Simulation summary

When tetragonal K$_2$BaRuO$_4$ in I$\bar{4}$m2 is calculated with r²SCAN, the effective density of states at the valence band edge at 300 K is 6e+20 per cm³, the valence-band separation E$_{v1}$ − E$_{v2}$ within the VBM spin channel is 0.00 eV and the energy offset to the valence-band maximum of the other spin channel is 0.67 eV.
When tetragonal LiZnNiF$_6$ in P4$_2$nm is calculated with r2SCAN+U, the effective density of states at the valence band edge at 300 K is 7.7e+20 per cm³, the valence-band separation E$_{v1}$ − E$_{v2}$ within the VBM spin channel is 0.00 eV and the energy offset to the valence-band maximum of the other spin channel is 0.50 eV.